PBEsol run on C3CdMg2N6 (#12) finished: average electronic part of the relative permittivity = 3.825, long-wavelength refractive index n∞ averaged over polarisation directions = 1.956
M11-L run on Cu5Ag3 (Amm2) finished: electronic density of states near the Fermi level (within about 0.2 eV) = 0.259 states/eV per atom